DFT results

Task: estimate the DFT (PBEsol) result for a sheet of GeSSe (+1.5% biaxial strain in its plane).
Answer: lowest zone-centre optic mode frequency (negative when imaginary) 132.5 cm⁻¹